{"compound": "ordered Mo0.5W0.5S2", "space_group": "No. 187", "system": "point defect W_Mo⁰, 24-atom cell", "method": "PBE+D3(BJ)", "average outward displacement of the defect's nearest neighbors [Å]": 0.002, "maximum atomic displacement in the host lattice [Å]": 0.005}
{"compound": "MoSe4Te4W3", "space_group": "No. 156", "system": "point defect W_Te⁰ (site 2 of 4), 36-atom cell", "method": "rev-vdW-DF2", "average outward displacement of the defect's nearest neighbors [Å]": -0.181, "maximum atomic displacement in the host lattice [Å]": 0.184}
{"compound": "C3GeSi4", "space_group": "No. 215", "system": "point defect Si_Ge⁰, 32-atom cell", "method": "DFT-PBEsol", "average outward displacement of the defect's nearest neighbors [Å]": -0.018, "maximum atomic displacement in the host lattice [Å]": 0.018}
{"compound": "Ge11Pb", "space_group": "No. 156", "system": "point defect V_Ge⁰ (site 5 of 11), 48-atom cell", "method": "DFT-r2SCAN", "average outward displacement of the defect's nearest neighbors [Å]": -0.165, "maximum atomic displacement in the host lattice [Å]": 0.412}
{"compound": "Al2GaN3", "space_group": "No. 71", "system": "point defect V_N⁰ (site 2 of 2), 30-atom cell", "method": "DFT-PBE", "average outward displacement of the defect's nearest neighbors [Å]": -0.014, "maximum atomic displacement in the host lattice [Å]": 0.184}
{"compound": "theta-Al2O3", "system": "point defect V_Al⁰ (6-fold site), 30-atom cell", "method": "DFT-PBE", "average outward displacement of the defect's nearest neighbors [Å]": 0.216, "maximum atomic displacement in the host lattice [Å]": 0.368}
{"compound": "GaMnPt", "space_group": "No. 194", "system": "point defect V_Ga⁰, 36-atom cell", "method": "DFT-PBEsol", "average outward displacement of the defect's nearest neighbors [Å]": -0.151, "maximum atomic displacement in the host lattice [Å]": 0.928}
{"compound": "antifluorite Li2S", "space_group": "Fm-3m", "system": "neutral Li vacancy, 48-atom cell", "method": "DFT-r2SCAN", "average outward displacement of the defect's nearest neighbors [Å]": 0.120, "maximum atomic displacement in the host lattice [Å]": 0.167}
{"compound": "As3Ni4Se5", "space_group": "No. 146", "system": "point defect As_Ni⁰ (next to 3 As and 3 Se), 24-atom cell", "method": "DFT-PBEsol", "average outward displacement of the defect's nearest neighbors [Å]": 0.188, "maximum atomic displacement in the host lattice [Å]": 0.213}
{"compound": "B6Y", "space_group": "No. 221", "system": "point defect V_Y⁰, 28-atom cell", "method": "DFT-PBEsol", "average outward displacement of the defect's nearest neighbors [Å]": -0.009, "maximum atomic displacement in the host lattice [Å]": 0.011}
{"compound": "ScAlCTe", "space_group": "R3m", "system": "neutral Sc vacancy, 28-atom cell", "method": "DFT-PBEsol", "average outward displacement of the defect's nearest neighbors [Å]": 0.671, "maximum atomic displacement in the host lattice [Å]": 0.687}
{"compound": "Mg2GeSiO6", "space_group": "R3", "system": "neutral Mg-on-Ge antisite, 40-atom cell", "method": "DFT-PBE", "average outward displacement of the defect's nearest neighbors [Å]": 0.122, "maximum atomic displacement in the host lattice [Å]": 0.171}
{"compound": "Pt3S2Se6Sn", "space_group": "No. 156", "system": "point defect V_Se⁰ (site 5 of 6), 36-atom cell", "method": "r²SCAN+D3(BJ)", "average outward displacement of the defect's nearest neighbors [Å]": -0.013, "maximum atomic displacement in the host lattice [Å]": 0.094}
{"compound": "C15 Fe2Zr", "system": "point defect Fe_Zr⁰, 24-atom cell", "method": "DFT-PBE", "average outward displacement of the defect's nearest neighbors [Å]": -0.038, "maximum atomic displacement in the host lattice [Å]": 0.131}
{"compound": "InAl2P3", "space_group": "Pmm2", "system": "neutral P vacancy (site 4 of 4), 24-atom cell", "method": "DFT-r2SCAN", "average outward displacement of the defect's nearest neighbors [Å]": -0.115, "maximum atomic displacement in the host lattice [Å]": 0.153}
{"compound": "Ag6InSn", "space_group": "No. 123", "system": "point defect V_Ag⁰ (next to 8 Ag and 4 In), 32-atom cell", "method": "DFT-PBE", "average outward displacement of the defect's nearest neighbors [Å]": -0.040, "maximum atomic displacement in the host lattice [Å]": 0.077}